PBEsol on HSE06 geometries predicts that the B-C pair (B_Al–C_N) in wurtzite AlN (charge +2, spin 1/2, about Cs symmetry, nucleus: N with 4 Al at 1.86 to 1.93 Å, 3.32 Å from the atom with the most spin, mean of 2 alike) has a ¹⁴N isotropic hyperfine coupling constant of 3.76 MHz, a ¹⁴N dipolar HFCC A_dip (A∥ = A_iso + 2A_dip) of 1.41 MHz and a spin density integrated over the atom's Voronoi cell of 0.026 electrons. PBEsol on HSE06 geometries predicts that the C-S pair (C_B–S_N) in cubic BN (charge +1, spin 1/2, about C3v symmetry, nucleus: N with 4 B at 1.54 to 1.56 Å, 3.68 Å from the atom with the most spin, mean of 3 alike) has a ¹⁴N isotropic hyperfine coupling constant of 7.30 MHz, a ¹⁴N dipolar HFCC A_dip (A∥ = A_iso + 2A_dip) of 0.22 MHz, a C_Q(¹⁴N) of -0.13 MHz and a spin density integrated over the atom's Voronoi cell of 0.005 electrons.